Ca5Ag2Al (space group Fmmm, No. 69), Si_Al center, 1 in 4
functional: r²SCAN
ΔE_sub: -0.5 eV

V3Pd4 (space group Cmmm, No. 65), Pt_Pd center (15-fold site), 1 in 16
functional: PBEsol
ΔE_sub: -0.4 eV

Sr2HgO2Br2 (space group C2/m), In substituting for Hg, 1 in 4
functional: r²SCAN
remark: doubtful: two programs disagree under PBEsol
ΔE_sub: 0.2 eV

In8Te4Se3S (space group P3m1, No. 156), Br_Te center (site 1 of 4), 1 in 12
functional: HSE06+D3(BJ)
remark: doubtful: it includes the strain energy of another functional's geometry
ΔE_sub: 0.4 eV

SrAuAg (space group Pnma, No. 62), La_Sr center, 1 in 8
functional: r2SCAN+SOC
remark: doubtful: it includes the strain energy of another functional's geometry
ΔE_sub: -0.1 eV

chalcopyrite ZnGeAs2 (space group I-42d, No. 122), B_Ge center, 1 in 8
functional: HSE06
remark: doubtful: it includes the strain energy of another functional's geometry
ΔE_sub: 1.5 eV

InS (space group Pnnm, No. 58), Bi_S center, 1 in 16
functional: PBEsol
remark: doubtful: it relaxed to a cell whose proportions differ from the given one's by over 8%
ΔE_sub: 2.5 eV

AlBAs2 (space group P-4m2, No. 115), Se_As center (next to 2 Al and 2 B), 1 in 16
functional: r²SCAN
remark: doubtful
ΔE_sub: 0.7 eV

KNa2Cu3P2 (space group R-3m, No. 166), Zn_Cu center, 1 in 12
functional: optPBE-vdW
ΔE_sub: 0.6 eV

BaRh3Ge2 (space group P6/mmm), Al substituting for Ge, 1 in 12
functional: optPBE-vdW
remark: doubtful: it includes the strain energy of another functional's geometry
ΔE_sub: -0.3 eV

La2CoCuC (space group P4/mmm), Ag substituting for Cu, 1 in 6
functional: r2SCAN+SOC
ΔE_sub: -0.4 eV

Ti4Ni4Ge3Si5 (space group Pm, No. 6), Mn_Ni center (site 1 of 4), 1 in 8
functional: r²SCAN
ΔE_sub: 0.9 eV

Ga6AlAsSb6 (space group Imm2, No. 44), Sn_Sb center (site 3 of 3), 1 in 12
functional: r²SCAN
ΔE_sub: 0.9 eV

CdZn4S4Se (space group I-4m2, No. 119), P_Se center, 1 in 5
functional: r²SCAN
remark: doubtful
ΔE_sub: 2.3 eV

Pd9NiIn2 (space group P4/mmm, No. 123), Cu_Pd center (site 3 of 4), 1 in 18
functional: HSE06
remark: doubtful: it includes the strain energy of another functional's geometry
ΔE_sub: 0.2 eV

Li2NiO6I (space group R3, No. 146), Cu_Ni center, 1 in 4
functional: r²SCAN
ΔE_sub: 0.4 eV